Computed values

Calculations on an ordered monolayer of the carboxylic acid C13H10O2 (R-COOH → RCOO* + ½ H2, R = biphenyl-4-yl) on adsorbate-free Ni(111) surface (molecular coverage 4.81 nm⁻², 2 per periodic cell) with r2SCAN+rVV10 on rev-vdW-DF2 geometries (remark: not checked against measurements; uncertain by about 0.2 μB) yield an adsorption-induced change in the spin magnetic moment of the ferromagnetic slab of -0.1 μB per molecule.